r²SCAN+rVV10 run on Rb₃AsTe₃ (010) [C2/c, monoclinic] finished: surface energy σ = 0.2 J m⁻²
r2SCAN run on CoNi₂Pt (212) [P4/mmm, tetragonal] finished: surface energy σ = 2.2 J m⁻²
r2SCAN run on Mn₃Ni₂Zn (101̄2) [P3̄m1, trigonal] finished: surface energy σ = 1.8 J m⁻²
r2SCAN run on Pb₄Sn₂Ta₂O₁₃ (101) [Imm2, orthorhombic] finished: surface energy σ = 0.9 J m⁻²